r2SCAN meta-GGA gives AlRh₅Ti₂ (041) in Pbam a vacuum work function of 4.79 eV.
HSE06 hybrid DFT gives Sr₅Si₂P₆ in Pbam a theoretical lowest direct bandgap of 0.90 eV and a bandgap calculated with spin–orbit coupling (SOC) of 0.87 eV.
r2SCAN meta-GGA gives monoclinic Cu₂SiS₃ (110) in Cc a surface energy of 0.42 J m-2.
r2SCAN meta-GGA predicts that AlFeMn in P6₃/mmc has a magnetic moment of 1.98 Bohr magnetons per atom.
r²SCAN+rVV10 predicts that WLaBO₆ (100) in P2₁ has a semilocal ionisation potential IP = E_vac − EV of 8.48 eV and an electron affinity χ from a semilocal functional of 4.11 eV.
the study of a defect in HSE06 (with r²SCAN's lattice and size correction) predicts that a Ni-for-Cd substitution in CdBeSi₂P₄ in I-4 has a donor ionisation energy EC − ED calculated with HSE06 of 2.02 eV, a defect acceptor ionization energy EA − EV calculated with HSE06 of 1.05 eV and a HSE06 depth of the defect's deepest level from the nearer band edge of 1.01 eV.
r2SCAN meta-GGA gives ThCr2Si2-type Co₂ScSi₂ a ρ of 5.43 g/cc, a signed distance to the hull of all other phases (positive above) of -58 meV atom⁻¹, a cohesive energy (E_coh) of 5.27 eV/atom and a Fermi-level density of states of 0.42 per eV per atom.
r2SCAN meta-GGA gives Pd5Ge in C2/m a magnetic moment of 0.00 Bohr magnetons per atom.
HSE06+D3 predicts that In₃AgSb₂Te₂ in P-4m2 has a magnetic moment of 0.00 Bohr magnetons per atom.
r2SCAN meta-GGA gives IrCaO₃ (010) in Pnma a r2SCAN-calculated hydrogen adsorption energy ΔE_H of -0.852 eV, an energy of adsorption of CO (r²SCAN meta-GGA) of -2.13 eV and a difference in adsorption energy (H minus CO) at the r2SCAN level of 1.27 eV.
r²SCAN+rVV10 predicts that V₅B₆ (081) in Cmmm has a vacuum work function of 4.81 eV.
the study of a defect (r²SCAN, against HSE06's band edges) gives interstitial N in wurtzite BeO in P63mc a defect formation energy (DFE) with EF at the center of the band gap, under defect-favoring growth conditions of 8.01 eV and a formation energy of the interstitial with the Fermi level at midgap, referenced to the pure element of 6.98 eV.
r2SCAN meta-GGA predicts that AgZn2BO4 in Pmn21 has a B0 of 164 GPa.
r²SCAN+rVV10 gives W₅Se₂ in I4/mmm a formation energy per atom of 0.06 eV/atom.
HSE06 hybrid DFT gives 2H-AlCuO₂ in P6₃/mmc a theoretical Eg of 3.53 eV.
r²SCAN+rVV10 predicts that Cu2HgSnTe2Se2 in C2 has a formation energy per atom of -0.23 eV/atom.
r2SCAN meta-GGA gives Ni₂LaB₂ in C2/c a magnetic moment of 0.00 Bohr magnetons per atom.
HSE06 hybrid DFT predicts that CuInGeS4 in I-4 has a theoretical Eg of 2.44 eV.
HSE06 hybrid DFT gives ZnBeSi₂P₄ in I-4 a theoretical Eg of 1.97 eV.
r2SCAN meta-GGA gives Ni₄La₂GeSb₃ (112) in P4mm (remark: on the NiGe side of (112), O next to La, H to Ni) a ΔE‡_diss(H₂O*, r²SCAN) of 0.56 eV and an ETS(H₂O dissociation, r²SCAN) of -0.311 eV.
r2SCAN meta-GGA gives zinc-blende ZnO a formation energy per atom of -1.63 eV/atom. Experiment gives ZnO (P63mc) a formation enthalpy of -83.17 kcal/mol (powder, 298 K, inactive, BET 0.5 m2/g).
r2SCAN meta-GGA gives Cs8Cd7In8RuF48 in Cm a G-modulus of 17 GPa and an E-modulus of 44 GPa.
r2SCAN meta-GGA gives the (100) surface of Ti3NbIn2 in Cmmm a molecular NH₃ adsorption energy (DFT, r2SCAN) of -1.16 eV.
r²SCAN+rVV10 gives SrIBr in Pnma a B0 of 33 GPa.